First-principles data

Task: estimate the HSE06 result for the (110) surface of Ta8Ni in I4/mmm, tetragonal (13.5 Å thick).
Answer: density of states within about 0.2 eV of the Fermi level 0.853 states/eV per atom

Task: estimate the mTASK result for a sheet of MoTe2 in P21/m (2 layers) (remark: doubtful: the average over energy may be far from the value at the Fermi level itself, and can even change the other way).
Answer: density of states within about 0.2 eV of the Fermi level 0.145 states/eV per atom

Task: estimate the r2SCAN result for SrNiCu2 in R3m.
Answer: density of states within about 0.2 eV of the Fermi level 0.454 states/eV per atom and mean Fermi velocity 5.496 10⁵ m/s

Q: What does LDA give for a nanosheet of CoSeBr in Pmmn, orthorhombic (1 monolayer)?
A: The density of states within about 0.2 eV of the Fermi level is 0.402 states/eV per atom and the largest spin moment on one atom is 0.000 μB.

Task: estimate the BEEF-vdW result for the (110) surface of ScFeIrRh in F-43m, cubic (6.5 Å thick).
Answer: density of states within about 0.2 eV of the Fermi level 0.829 states/eV per atom, spin polarisation near the Fermi level -15.90 % and largest spin moment on one atom 3.100 μB

Task: estimate the vdW-DF3-opt2 result for Zr4Zn2S in C2/m, monoclinic.
Answer: density of states within about 0.2 eV of the Fermi level 0.933 states/eV per atom

Q: What does HSE06 give for the (100) surface of Pd5Zn2Si in Pbam, orthorhombic (5.4 Å thick)?
A: The density of states within about 0.2 eV of the Fermi level is 0.297 states/eV per atom.

Task: estimate the vdW-DF-cx result for the (100) surface of BaAu2ZnIn in I-4m2 (4.5 Å film).
Answer: density of states within about 0.2 eV of the Fermi level 0.548 states/eV per atom